r2SCAN predicts that CsKMg₂F₆ (P6₃/mmc) has an average volume per atom of 14.8 Å^3/atom.
r2SCAN predicts that LuTa2B6 (P6/mmm) has a volumetric mass density of 11.53 g/cm3, a decomposition energy (negative if stable) of 18 meV/atom, a cohesive energy (E_coh) of 7.18 eV atom⁻¹ and a D(E_F) of 0.19 per eV per atom.
optB86b-vdW predicts that NaNbSe₂ (P6₃/mmc) has a net magnetization of 0.00 Bohr magnetons per atom.
r2SCAN+rVV10 gives Lu₂SbO₂ (I4/mmm) an E_p,mid/E_p,max of the three principal plasma energies of 1.